DFT results

crystal  symmetry  system  functional  remark  result
Zr5N6  C2/m  interstitial Br  r²SCAN  -  effective volume of one added bromine atom 12.5 Å³; change in total magnetic moment of the cell on adding one Br atom 0.00 Bohr magnetons
TaW7  Im-3m  interstitial Br  r²SCAN  -  effective volume of one added bromine atom 27.3 Å³; change in total magnetic moment of the cell on adding one Br atom 0.00 Bohr magnetons
Mg3BN3  P63/mmc  interstitial Br  r²SCAN  -  effective volume of one added bromine atom 26.6 Å³; change in total magnetic moment of the cell on adding one Br atom 1 Bohr magnetons
D03 TaW3  -  interstitial Br  r²SCAN  -  effective volume of one added bromine atom 27.2 Å³; change in total magnetic moment of the cell on adding one Br atom 0.00 Bohr magnetons
Ca4Ni3(CN)2C  C2/m  interstitial Br  r²SCAN  -  effective volume of one added bromine atom 53.4 Å³; change in total magnetic moment of the cell on adding one Br atom 0.00 Bohr magnetons
Sr3W2O9  C2/c  interstitial Br  r²SCAN  -  effective volume of one added bromine atom 121.4 Å³; change in total magnetic moment of the cell on adding one Br atom 1 Bohr magnetons
Ni2Sn  P63/mmc  interstitial Br  r²SCAN  -  effective volume of one added bromine atom 45.0 Å³; change in total magnetic moment of the cell on adding one Br atom 0.00 Bohr magnetons
wolframite-type ScNbO4  P2/c  interstitial Br  r²SCAN  with one O atom pushed out of its site  effective volume of one added bromine atom 15.5 Å³
BaLa8CoSi6O26  P3  interstitial Br  r²SCAN+U  -  effective volume of one added bromine atom 21.0 Å³; change in total magnetic moment of the cell on adding one Br atom -1 Bohr magnetons
Hf3MoC4  R-3m  interstitial Br  r²SCAN  with one C atom pushed out of its site  effective volume of one added bromine atom 30.9 Å³
Ti8GaC4  I4/m  interstitial Br  r²SCAN  -  effective volume of one added bromine atom 24.7 Å³; change in total magnetic moment of the cell on adding one Br atom 0.00 Bohr magnetons
D022 TiAl3  I4/mmm  interstitial Br  r²SCAN  -  effective volume of one added bromine atom 30.1 Å³; change in total magnetic moment of the cell on adding one Br atom 0.00 Bohr magnetons
IrO3  R-3c  interstitial Br  r²SCAN  -  effective volume of one added bromine atom 33.7 Å³; change in total magnetic moment of the cell on adding one Br atom 0.44 Bohr magnetons
BaNiO2  Cmcm  interstitial Br  r²SCAN+U  -  effective volume of one added bromine atom 51.3 Å³; change in total magnetic moment of the cell on adding one Br atom 3 Bohr magnetons
Cs2K2TeO5  P42/mnm  interstitial Br  r²SCAN  -  effective volume of one added bromine atom 39.6 Å³; change in total magnetic moment of the cell on adding one Br atom 0.97 Bohr magnetons